r2SCAN+U gives RbFePdF6 (I-4) a magnetic moment per atom of 0.00 μB per atom.